Task: estimate the r2SCAN result for orthorhombic LiAs3O8 (space group Cmmm, #65).
Answer: incompressibility 183 GPa

Q: What does r²SCAN+rVV10 give for monoclinic GeTeO4 (space group P21/m, #11)?
A: The theoretical band gap is 3.87 eV.

Task: estimate the Boltzmann equation in r²SCAN result for tetragonal Cd2SnSiAs4 (space group I-4, #82) (temperature: 300, grain: 50).
Answer: BTE-calculated mean phonon thermal conductivity κ_ph at 300 K using the r²SCAN functional 6.11 W m⁻¹ K⁻¹, smallest principal value of the lattice thermal conductivity tensor at 300 K from the Boltzmann transport equation with r²SCAN 5.65 W m⁻¹ K⁻¹, max/min LTC anisotropy at 300 K (DFT-r2SCAN + BTE) 1.12, r2SCAN Boltzmann-equation mean phonon linewidth relative to frequency at 300 K 1.21 %, off-diagonal fraction κ_OD/κ_L at 300 K (BTE, r2SCAN) 1.19 % and average lattice thermal conductivity at 300 K for a grain size of 50 nm (r2SCAN) 2 W m⁻¹ K⁻¹

Q: What does r2SCAN give for cubic Ti-Au-Tl compound TiAuTl (space group F-43m, #216)?
A: The shear modulus G is 35 GPa and the Young's modulus of elasticity is 94 GPa.

Task: estimate the r²SCAN+U result for rhombohedral NiMo(BO3)2 (space group R-3, #148).
Answer: theoretical band gap 1.81 eV

Task: estimate the r2SCAN result for monoclinic InSb2S4Cl (space group C2/m, #12).
Answer: optical dielectric constant 8.55

Task: estimate the HSE06 result for La4Sn3 (space group I-43d).
Answer: ρ 6.37 g/cm^3 and energy relative to the most stable decomposition products -16 meV per atom

Q: What does r2SCAN give for orthorhombic Sr3CaCo4N4 (strontium calcium cobalt nitride) (space group Pmmm, #47) (temperature: 300) (remark: without scattering by spins)?
A: The lattice contribution to the thermal conductivity at 300 K, maximized over direction (Boltzmann equation, r2SCAN functional) is 65.41 W m⁻¹ K⁻¹, the direction-averaged phonon thermal conductivity of the isotopically pure crystal at 300 K from the Boltzmann transport equation with r2SCAN is 27.56 W m⁻¹ K⁻¹, the lattice thermal conductivity κ_a at 300 K from r2SCAN BTE calculations is 7.69 W m⁻¹ K⁻¹, the lattice thermal conductivity along the b axis at 300 K (BTE, r2SCAN) is 8.45 W m⁻¹ K⁻¹ and the lattice thermal conductivity along the c axis at 300 K (BTE, r2SCAN) is 65.41 W m⁻¹ K⁻¹.

Q: What does r²SCAN+rVV10 give for tetragonal Zn4Al2Te5 (zinc aluminum telluride) (space group I41/amd, #141)?
A: The cell volume per atom is 28.5 Å3/atom.

Task: estimate the Boltzmann equation in PET-MAD, on a structure that the potential relaxed and DFT didn't result for tetragonal ZnBeTe2 (zinc beryllium telluride) (space group I-42d, #122) (temperature: 300).
Answer: average lattice thermal conductivity at 300 K from the Boltzmann transport equation with a machine-learned potential 17.42 W m⁻¹ K⁻¹, largest eigenvalue of the κ_l tensor at 300 K (MLIP + BTE) 18.03 W m⁻¹ K⁻¹, lattice thermal conductivity along the least conductive direction at 300 K (BTE, machine-learned potential) 16.19 W m⁻¹ K⁻¹, max-to-min anisotropy ratio of the phonon thermal conductivity at 300 K from BTE calculations with a machine-learned force field 1.11, isotropic average of κ_l at 300 K in the absence of isotopic disorder (MLFF-based Boltzmann transport calculation) 18.35 W m⁻¹ K⁻¹ and mean relative phonon linewidth at 300 K (BTE, machine-learning potential) 0.58 %

Task: estimate the r²SCAN+rVV10 result for the (100) surface of orthorhombic CdZnAs4 (cadmium zinc arsenide) (space group F222, #22) (remark: may be polar).
Answer: surface formation energy 1.00 J/m^2

Q: What does Boltzmann equation in PET-OMat, on a structure that the potential relaxed and DFT didn't give for tetragonal MnSb2O4 (space group P42/mbc, #135) (temperature: 300)?
A: The average lattice thermal conductivity at 300 K from the Boltzmann transport equation with a machine-learned potential is 1.53 W m⁻¹ K⁻¹, the largest eigenvalue of the κ_l tensor at 300 K (MLIP + BTE) is 1.87 W m⁻¹ K⁻¹, the lattice thermal conductivity along the least conductive direction at 300 K (BTE, machine-learned potential) is 1.36 W m⁻¹ K⁻¹, the max-to-min anisotropy ratio of the phonon thermal conductivity at 300 K from BTE calculations with a machine-learned force field is 1.37, the isotropic average of κ_l at 300 K in the absence of isotopic disorder (MLFF-based Boltzmann transport calculation) is 1.53 W m⁻¹ K⁻¹ and the mean relative phonon linewidth at 300 K (BTE, machine-learning potential) is 3.90 %.